Simulation summary

1. antipolar Pbca phase of Hf0.5Zr0.5O2 with 12.5% of the cations replaced by Y, another 6.25% by Ce and 3.12% of the O atoms removed for charge compensation, 0 GPa, Hf13Zr13Y4Ce2O62 quasirandom supercell, single configuration: HSE06 on r2SCAN+rVV10 geometries (remark: not checked against measurements; the polar phase is strongly distorted; a more distorted form of the stress-free polar phase is lower) highest filled level relative to the polar Pca21 phase's (aligned at the anions) -0.10 eV, lowest empty level relative to the polar Pca21 phase's (aligned at the anions) -0.71 eV
2. antipolar orthorhombic (Pbca) HfO2 with N on 6.25% of the anion sites and compensating vacancies on 3.12% of the O sites, stress-free, Hf32O58N4 cell: HSE06 on r2SCAN+rVV10 geometries (remark: not checked against measurements) highest filled level relative to the polar Pca21 phase's (aligned at the anions) 0.22 eV, lowest empty level relative to the polar Pca21 phase's (aligned at the anions) -0.34 eV